Simulation summary

With rev-vdW-DF2, we obtain for L12 TaCo3 in #221 an electronic density of states near the Fermi level (within about 0.2 eV) of 0.916 states/eV per atom and an average electron speed at the Fermi level of 2.609 10⁵ m/s.
Calculations on Ga8TeSe7 in #156 (-1.5% axial strain in the [11-20] direction) with PET-MAD-S 1.6+D3(BJ) (machine-learned potential) yield a minimum optical phonon frequency ω_min at the Γ point (imaginary modes negative) of 11.71 cm⁻¹.
With PBEsol, we obtain for V3Cu2 in #139 a (ρλ)_ab of 8.220 10⁻¹⁶ Ω m², a ρ_0λ along c of 16.80 10⁻¹⁶ Ω m², a Hill-averaged Poisson ratio of 0.330, a v_L (polycrystal) of 6.185 km/s, a transverse elastic wave velocity in the polycrystal of 3.116 km/s and a Debye characteristic temperature from elastic data of 450.2 K.
Calculations on FrFeF6 in R-3 with r2SCAN yield a highest spin moment of any atom of 2.410 μ_B.
Calculations on Zr4Nb3VW4 in #10 with PBEsol yield a mean atomic volume of 18.4 Å^3/atom.
Calculations on YAgSe2 in #10 with LDA (remark: doubtful: it includes the strain energy of another functional's geometry) yield a formation energy of -1.17 eV atom⁻¹.
With PBEsol, we obtain for TaTiN2 in #150 a room-temperature resistivity of 38.9 μΩ cm.
Calculations on KNaCd2Bi2 in #99 with r2SCAN yield a minimum optical phonon frequency ω_min at the Γ point (imaginary modes negative) of 25.06 cm⁻¹.
With r2SCAN+D3(BJ), we obtain for InGaS2Se in #36 (-2.25% axial strain in the [010] direction) (remark: without LO-TO splitting) a highest optical phonon frequency at Γ of 388 cm⁻¹.
Calculations on LiGeP in #160 with PBEsol (remark: doubtful) yield a mean clamped-ion dielectric constant of 10.68 and a long-wavelength index of refraction (isotropic average) of 3.268.
With SevenNet-0 (machine-learned potential), we obtain for NbCo2Ti in #225 a minimum optical phonon frequency ω_min at the Γ point (imaginary modes negative) of -78.64 cm⁻¹.
With PBEsol, we obtain for Hg4SnSe3Te2 in #160 a mean atomic volume of 25.1 Å^3/atom.
Calculations on In3As2Sb in #31 with HSE06 (remark: doubtful: it includes the strain energy of another functional's geometry) yield a formation energy of -0.30 eV atom⁻¹.
With EAM (force field), we obtain for TiPt2Al in #225 a minimum optical phonon frequency ω_min at the Γ point (imaginary modes negative) of 93.01 cm⁻¹.
Calculations on ScRh2Ni in #123 with PBEsol yield a minimum optical phonon frequency ω_min at the Γ point (imaginary modes negative) of 156.9 cm⁻¹, a phonon resistivity ρ_ph perpendicular to c at room temperature of 16.41 μΩ cm, a 300 K lattice-scattering resistivity along c of 16.83 μΩ cm, a λ_e-ph of 0.406 and an electron mean free path at room temperature of 4.615 nm.
Calculations on Ca2LaTaO6 in C2/m (+2.25% shear strain between [100] and [010]) with r2SCAN yield a mean nearest-neighbor separation of 2.100 Å, a minimum first-shell distance around Ca of 2.336 Å and a longest Ca–X distance (X = first-shell neighbor) of 2.447 Å.